Q: What does HSE06 on r²SCAN geometries give for an O atom (bonded to 1 Ga and 2 Zn at 1.82 to 2.07 Å) in InGaZnO4 (amorphous, low density, 5.24 g/cm³) (quenched sample no. 6, free of defects) (remark: such values missed their lab check; a learned potential made the glass)?
A: The nuclear quadrupole coupling constant C_Q of ¹⁷O is 4.73 MHz.

Task: estimate the LAK on r²SCAN geometries result for an O atom (bonded to 2 Ga and 1 Zn; 2.95 Å from the defect) at an O vacancy holding one H (charge +1; as H on metal; the missing O was bonded to 1 In, 1 Ga and 1 Zn; nearest metals Ga at 2.0 Å, Zn at 2.3 Å, In at 2.7 Å, Zn at 3.3 Å and Zn at 3.5 Å) in amorphous In-Ga-Zn-O (In:Ga:Zn = 1:3:6) (remark: such values missed their lab check; a learned potential made the glass; includes a lasting rearrangement of the glass).
Answer: nuclear quadrupole coupling constant C_Q of ¹⁷O 4.85 MHz